{"formula": "gaseous P(CF3)2", "case": "name: bis(trifluoromethyl)phosphorus", "xc": "B2GP-PLYP-D3(BJ)//ωB97X-D3(BJ)", "remark": "not checked against measurements", "vertical ionization energy [eV]": 10.76, "IP_ad (cation rearranges during geometry optimization) [eV]": 8.56, "VEA [eV]": 2.48, "electron affinity (adiabatic) [eV]": 2.75, "vertical detachment energy (VDE) of the anion [eV]": 2.99}
{"formula": "the gas-phase ligand exchange Rh(CH2CHCH2)(CO)2 + BH3 → RhH(CO)2 + BH2CH2CHCH2", "xc": "CCSD(T)//ωB97X-D3(BJ)", "remark": "not checked against measurements", "enthalpy change of the reaction at 298 K [kJ/mol]": 108.6}